Within DFT-HSE06, a neutral Hg vacancy in MgHgI2 (P63/mmc) (32-atom cell) is found to have an average outward displacement of the defect's nearest neighbors of 0.008 angstrom and a maximum change in position of a host atom of 0.294 angstrom. Within DFT-r2SCAN, a neutral Mg vacancy (site 1 of 2) in Mg4AgIn5 (P4/mmm) (40-atom cell) is found to have an average outward displacement of the defect's nearest neighbors of -0.029 angstrom and a maximum change in position of a host atom of 0.065 angstrom. A neutral Ru vacancy in Ru4Ir5 (I4/mmm) (27-atom cell) was studied in DFT-r2SCAN, where its average outward displacement of the defect's nearest neighbors equals 0.020 angstrom and its maximum change in position of a host atom equals 0.033 angstrom. Within DFT-r2SCAN, a neutral missing indium atom in La10In3Sb3 (P-62m) (32-atom supercell) is found to have an average outward displacement of the defect's nearest neighbors of 0.024 angstrom and a maximum change in position of a host atom of 0.109 angstrom. A neutral missing phosphorus atom (site 2 of 5) in Ga5Al3P8 (Pmm2) (32-atom supercell) was studied in DFT-PBEsol, where its average outward displacement of the defect's nearest neighbors equals -0.225 angstrom and its maximum change in position of a host atom equals 0.425 angstrom. A neutral palladium-on-silver antisite defect in NbPd9Ag2 (P4/mmm) (24-atom supercell) was studied in DFT-r2SCAN, where its average outward displacement of the defect's nearest neighbors equals -0.014 angstrom and its maximum change in position of a host atom equals 0.023 angstrom. Within DFT-r2SCAN, a neutral Ti-on-Ta antisite (site 1 of 3) in Ta3TiV2C6 (P3m1) (48-atom cell) is found to have an average outward displacement of the defect's nearest neighbors of -0.016 angstrom and a maximum change in position of a host atom of 0.073 angstrom. Within DFT-r2SCAN, a neutral missing strontium atom (next to 6 Pd and 2 Si) in Sr3Pd3Si (P-1) (28-atom supercell) is found to have an average outward displacement of the defect's nearest neighbors of 0.025 angstrom and a maximum change in position of a host atom of 0.663 angstrom. A neutral ruthenium-on-arsenic antisite defect in CsRu2As2 (I4/mmm) (25-atom supercell) was studied in DFT-r2SCAN, where its average outward displacement of the defect's nearest neighbors equals 0.041 angstrom and its maximum change in position of a host atom equals 0.081 angstrom. A neutral In vacancy (next to 1 As and 3 P) in In2Ga5P2As5 (Cm) (42-atom cell) was studied in DFT-r2SCAN, where its average outward displacement of the defect's nearest neighbors equals -0.194 angstrom and its maximum change in position of a host atom equals 0.249 angstrom. A neutral missing iron atom in Fe2Pd (Fd-3m) (24-atom supercell) was studied in DFT-r2SCAN, where its average outward displacement of the defect's nearest neighbors equals -0.161 angstrom and its maximum change in position of a host atom equals 0.192 angstrom. A neutral missing gallium atom in InGaAlSb3 (Cm) (36-atom supercell) was studied in DFT-r2SCAN, where its average outward displacement of the defect's nearest neighbors equals -0.224 angstrom and its maximum change in position of a host atom equals 0.386 angstrom. A neutral magnesium-on-zinc antisite defect (site 4 of 4) in MgZn2O3 (Amm2) (24-atom supercell) was studied in r2SCAN+rVV10, where its average outward displacement of the defect's nearest neighbors equals -0.024 angstrom and its maximum change in position of a host atom equals 0.059 angstrom. Within DFT-PBEsol, a neutral missing tellurium atom (site 2 of 2) in Hg4SeTe3 (Pmn21) (32-atom supercell) is found to have an average outward displacement of the defect's nearest neighbors of -0.197 angstrom and a maximum change in position of a host atom of 2.528 angstrom. Within DFT-r2SCAN, a neutral Sc vacancy (site 3 of 3) in Sc5AsTe5 (C2/m) (33-atom cell) is found to have an average outward displacement of the defect's nearest neighbors of 0.006 angstrom and a maximum change in position of a host atom of 0.101 angstrom. Within DFT-r2SCAN, a neutral missing chlorine atom (site 2 of 2) in Cs2NbOCl5 (I4mm) (36-atom supercell) is found to have an average outward displacement of the defect's nearest neighbors of 0.006 angstrom and a maximum change in position of a host atom of 1.287 angstrom. A neutral titanium-on-ruthenium antisite defect in Ti3RuPd4 (P4/mmm) (32-atom supercell) was studied in DFT-r2SCAN, where its average outward displacement of the defect's nearest neighbors equals 0.004 angstrom and its maximum change in position of a host atom equals 0.128 angstrom. A neutral missing selenium atom (site 1 of 2) in Sn5GeSe6 (C2/m) (36-atom supercell) was studied in DFT-r2SCAN (remark: doubtful: the cell's symmetry or starting geometry may have kept it from a lower structure), where its average outward displacement of the defect's nearest neighbors equals -0.300 angstrom and its maximum change in position of a host atom equals 1.602 angstrom. A neutral missing zirconium atom in Zr2WMo3 (R-3m) (24-atom supercell) was studied in DFT-r2SCAN, where its average outward displacement of the defect's nearest neighbors equals -0.010 angstrom and its maximum change in position of a host atom equals 0.021 angstrom. Within DFT-r2SCAN, a neutral missing molybdenum atom (site 2 of 2) in Ta4WMo3 (Pmmm) (32-atom supercell) is found to have an average outward displacement of the defect's nearest neighbors of -0.045 angstrom and a maximum change in position of a host atom of 0.049 angstrom. Within DFT-r2SCAN, a neutral Al-on-Ga antisite in GaAl3N2As2 (Pm) (32-atom cell) is found to have an average outward displacement of the defect's nearest neighbors of -0.053 angstrom and a maximum change in position of a host atom of 0.054 angstrom. A neutral Mo vacancy in W2Mo2Ir3Pt (Pmm2) (32-atom cell) was studied in DFT-r2SCAN, where its average outward displacement of the defect's nearest neighbors equals -0.022 angstrom and its maximum change in position of a host atom equals 0.088 angstrom. Within DFT-r2SCAN, a neutral missing antimony atom (site 2 of 3) in Ga3AlAsSb3 (P1) (32-atom supercell) is found to have an average outward displacement of the defect's nearest neighbors of -0.324 angstrom and a maximum change in position of a host atom of 0.967 angstrom. Within DFT-r2SCAN, a neutral magnesium-on-zinc antisite defect in Mg5AuZn2 (Fmmm) (32-atom supercell) is found to have an average outward displacement of the defect's nearest neighbors of 0.107 angstrom and a maximum change in position of a host atom of 0.278 angstrom. Within DFT-r2SCAN, a neutral As-on-P antisite in Hf4Sb2AsP (P-3m1) (32-atom cell) is found to have an average outward displacement of the defect's nearest neighbors of 0.079 angstrom and a maximum change in position of a host atom of 0.080 angstrom. A neutral hafnium-on-niobium antisite defect in Hf3NbC2Si2 (P3m1) (32-atom supercell) was studied in DFT-r2SCAN, where its average outward displacement of the defect's nearest neighbors equals 0.012 angstrom and its maximum change in position of a host atom equals 0.110 angstrom. Within DFT-PBEsol, a neutral Au-on-Mg antisite in SrMg2ScAu4 (R-3m) (32-atom cell) is found to have an average outward displacement of the defect's nearest neighbors of 0.098 angstrom and a maximum change in position of a host atom of 0.382 angstrom. Within DFT-r2SCAN, a neutral missing manganese atom in ZrMnPt2 (I4/mmm) (32-atom supercell) is found to have an average outward displacement of the defect's nearest neighbors of -0.034 angstrom and a maximum change in position of a host atom of 0.169 angstrom. A neutral hafnium-on-platinum antisite defect (site 2 of 4) in HfPt9Sn2 (P4/mmm) (24-atom supercell) was studied in DFT-r2SCAN, where its average outward displacement of the defect's nearest neighbors equals 0.017 angstrom and its maximum change in position of a host atom equals 0.188 angstrom. Within DFT-r2SCAN, a neutral vanadium-on-iridium antisite defect (next to 10 Ir and 2 V) in VIr7 (Fm-3m) (32-atom supercell) is found to have an average outward displacement of the defect's nearest neighbors of -0.017 angstrom and a maximum change in position of a host atom of 0.039 angstrom. A neutral lanthanum-on-gallium antisite defect (4-fold site) in La2Pt4Ga3Si (P-4m2) (30-atom supercell) was studied in DFT-r2SCAN, where its average outward displacement of the defect's nearest neighbors equals 0.211 angstrom and its maximum change in position of a host atom equals 0.215 angstrom. A neutral Sc-on-In antisite in ScInN2 (C2/c) (32-atom cell) was studied in DFT-r2SCAN, where its average outward displacement of the defect's nearest neighbors equals -0.043 angstrom and its maximum change in position of a host atom equals 0.063 angstrom.